CdBe3Se4 (P21), (40-3) surface by r2SCAN+rVV10 → surface energy 0.55 J/m2
TaMoTe₂S₂ (R3̄m, #166), (0001) surface plane by optB86b-vdW → surface energy 0.22 J/m2
Zr9C6As4 (C2/m), (001) surface by r²SCAN → surface energy 0.04 J/m2
TaWB₂ (Pmc2₁, #26), (112) surface plane by r²SCAN → surface energy 3.01 J/m2
Co2Rh (Cmcm), (010) surface by r²SCAN → surface energy 2.12 J/m2
ordered Ba₀.₂₅Ca₁.₇₅NBr (R3m, #160), (011̄2) surface plane by r²SCAN → surface energy 0.41 J/m2
RbAlP₂ (P2₁2₁2₁, #19), (001) surface plane by r²SCAN → surface energy 0.24 J/m2
FeSi-type cobalt monogermanide, (110) surface plane by r²SCAN → surface energy 1.18 J/m2
Zr₂BS (P6₃/mmc, #194), (101̄0) surface plane by r²SCAN → surface energy 1.73 J/m2
SrAgAsO4 (Cmcm), (112) surface by r²SCAN → surface energy 0.59 J/m2
V₃WRe₅Al (I4/mmm, #139), (101) surface plane by DFT-LDA → surface energy 3.58 J/m2
ordered Zr₀.₅Ti₀.₅Zn₂ (F4̄3m, #216), (100) surface plane by r²SCAN → surface energy 1.80 J/m2